C1 Nb1 (#216) by SevenNet-0 (machine-learned potential) => E_f 0.00 eV atom⁻¹; vs measured: C1 Nb1 (Fm-3m): formation enthalpy -140.7 kJ/mol (298 K)
HfSSe (P-3m1), neutral Se vacancy, 24-atom cell, from the pure elements by GGA-PBE (remark: doubtful: it includes the strain energy of another functional's geometry) => formation enthalpy 3.40 eV
Ge6 Si5 Sn1 (#6), O_i^{0}, simulation box of 24 atoms by GGA-PBE => max. displacement of host atoms 0.461 Å
ordered GaSe0.5S0.5 (#31), (110) surface, 10.4-Å-thick slab by PBEsol+D3(BJ) => valence band maximum below the vacuum level 5.58 eV
Nb1 Ru2 Ti1 (#225) by WC => DOS near E_F (about ±0.2 eV) 1.066 states/eV per atom, average band velocity magnitude at E_F 3.040 10⁵ m/s
zincblende GaBi, Cd_Ga, substituted fraction x = 1/16 by GGA-PBE => DOS near E_F (about ±0.4 eV) 0.135 states/eV per atom
C1 Hf1 N1 Ta1 (#160), H_i^{0}, simulation box of 28 atoms by GGA-PBE => DOS near E_F (about ±0.4 eV) 0.275 states/eV per atom
Ge1 Si3 Sn2 (#44) by GGA-PBEsol (remark: doubtful) => DOS near E_F (about ±0.2 eV) 0.071 states/eV per atom
Ga1 Sb1 (#156), V_Ga^{0}, simulation box of 36 atoms by HSE03 => net magnetic moment of the simulation cell (spin only) 1 Bohr magnetons, maximum local spin moment 0.084 Bohr magnetons
Hf3TiO8 (I-42m) by GGA-PBE (remark: doubtful: it includes the strain energy of another functional's geometry) => mixing enthalpy with respect to P42/nmc HfO2 and P42/nmc TiO2 -28.79 meV per atom
W4Mo3 (I4/mmm), (001) surface, 11.0 Å film by DFT-LDA => workfunction 3.85 eV
Ni1 Si1 (#59) by GGA-PBEsol => DOS near E_F (about ±0.2 eV) 0.270 states/eV per atom, average band velocity magnitude at E_F 5.753 10⁵ m/s
fcc Ni by GGA-PBE => DOS near E_F (about ±0.4 eV) 1.548 states/eV per atom, spin polarisation near the Fermi level -68.82 %, G_H 93.84 GPa, Hill Young's modulus E_H 242.9 GPa, elastic stiffness constant C11 275.3 GPa, elastic stiffness constant C12 157.5 GPa; vs measured: shear modulus 77 GPa (approximate), Young's modulus 210 GPa (298 K), C11 247 GPa (fcc, 300 K), C12 154.9 GPa (fcc, 298 K)
Pb3Sn (P63/mmc), (0001) surface, 8.5 Å film by r²SCAN => workfunction 3.89 eV
ZnTiO3 (Pna21), (010) surface, 5.1 Å film by HSE => electron affinity χ 2.98 eV
Mg1 O2 Sn1 (#11) by DFT-LDA (remark: doubtful: it includes the strain energy of another functional's geometry) => E_f -2.14 eV atom⁻¹